optB86b-vdW gives Ti₂V₂Si₃Pd in Pmmm, orthorhombic a calculated E_gap of 0.00 eV.
PET-OMat-S+D3(BJ) (machine-learned potential) predicts that a sheet of InSbSe2Te (two layers, turned 180°, Te over Se) has an interlayer binding energy of the bilayer of 0.245 J/m^2.
rev-vdW-DF2 gives a sheet of HgGeSe₂ (two layers, turned 180°, Se over a hollow) a calculated E_gap of 0.00 eV.
GGA-PBEsol gives intermetallic PdPtBiSn in P3m1, trigonal (1 + 1 superlattice) an E_f of -0.42 eV/atom.
GGA-PBE gives a sheet of WSSe (two layers, turned 180°, S over Se) (remark: doubtful) an ionization energy of 4.28 eV.
GGA-PBEsol predicts that ordered In₀.₅Ga₀.₅AlO₃ in Cm, monoclinic (1 + 1 superlattice) has an E_f of -2.38 eV/atom.
GGA-PBEsol gives ordered Na₀.₅Li₀.₅AsSe₂ in Cm, monoclinic (1 + 1 superlattice) a reciprocal of the direction-averaged inverse hole effective mass of 0.437 m_0.
HSE predicts that Zn₂PBr in P3m1, trigonal has a calculated E_gap of 0.73 eV.